Simulation summary

According to LDA, LaZn₂AlGe (Imm2) has a formation energy from the elements of -0.50 eV atom⁻¹. At the HSE06 level, Na₂ScO₆I (R3̄) shows a unit-cell parameter a of 5.472 Å, a c lattice constant of 13.44 Å, a density ρ of 4.485 g/cm³ and a mean nearest-neighbor separation of 1.983 Å. At the MACE-MPA-0 (machine-learned potential) level, ZrNi2Ge (P63/mmc) shows a formation energy from the elements of -0.64 eV atom⁻¹. At the TM level, NbPt₂S₅Se (P3m1) shows an average DOS within approximately ±0.2 eV of the Fermi level of 0.270 states/eV per atom.